Calculated properties

r2SCAN run on ordered CuSe0.5S0.5 (I-42d) finished: ε″ (interband, 3 eV) = 2.0, ε″ (interband, 5 eV) = 1.3
r2SCAN run on Zn7In6 (R-3m) finished: ε″ (interband, 0.5 eV) = 232, ε″ (interband, 0.75 eV) = 111, ε″ (interband, 1 eV) = 67, ε″ (interband, 1.25 eV) = 46, ε″ (interband, 1.5 eV) = 42, ε″ (interband, 2 eV) = 27
r2SCAN run on Mg4Cu3Ag (P4/mmm) finished: ε″ (interband, 3 eV) = 4.2, ε″ (interband, 5 eV) = 2.8
r2SCAN run on MnIr3 (I4/mmm) finished: ε″ (interband, 0.5 eV) = 131, ε″ (interband, 0.75 eV) = 74, ε″ (interband, 1 eV) = 60, ε″ (interband, 1.25 eV) = 54, ε″ (interband, 1.5 eV) = 41, ε″ (interband, 2 eV) = 42
r2SCAN run on Sc3CuGa5 (P-62m) finished: ε″ (interband, 0.5 eV) = 41, ε″ (interband, 0.75 eV) = 34, ε″ (interband, 1 eV) = 26, ε″ (interband, 1.25 eV) = 27, ε″ (interband, 1.5 eV) = 28, ε″ (interband, 2 eV) = 23
r2SCAN run on LaNiPdSb2 (P4/nmm) finished: ε″ (interband, 0.5 eV) = 74, ε″ (interband, 0.75 eV) = 39, ε″ (interband, 1 eV) = 25, ε″ (interband, 1.25 eV) = 16, ε″ (interband, 1.5 eV) = 16, ε″ (interband, 2 eV) = 15
r2SCAN run on LaRhAuSi2 (I-4m2) finished: ε″ (interband, 3 eV) = 8.6, ε″ (interband, 5 eV) = 8.2
r2SCAN run on ordered YSn0.5Si0.5 (P21/m) finished: ε″ (interband, 3 eV) = 15, ε″ (interband, 5 eV) = 9.9
r2SCAN run on Ag3Sn (Imm2) finished: ε″ (interband, 3 eV) = 6.9, ε″ (interband, 5 eV) = 4.3
r2SCAN run on ScPdAl (P-62m) finished: ε″ (interband, 0.5 eV) = 28, ε″ (interband, 0.75 eV) = 26, ε″ (interband, 1 eV) = 32, ε″ (interband, 1.25 eV) = 40, ε″ (interband, 1.5 eV) = 25, ε″ (interband, 2 eV) = 26
r2SCAN run on Au3Sb (Pm-3m) finished: ε″ (interband, 0.5 eV) = 49, ε″ (interband, 0.75 eV) = 22, ε″ (interband, 1 eV) = 20, ε″ (interband, 1.25 eV) = 26, ε″ (interband, 1.5 eV) = 30, ε″ (interband, 2 eV) = 23
r2SCAN run on Sr2PdCu4Si3 (P-4m2) finished: ε″ (interband, 0.5 eV) = 66, ε″ (interband, 0.75 eV) = 37, ε″ (interband, 1 eV) = 27, ε″ (interband, 1.25 eV) = 17, ε″ (interband, 1.5 eV) = 15, ε″ (interband, 2 eV) = 11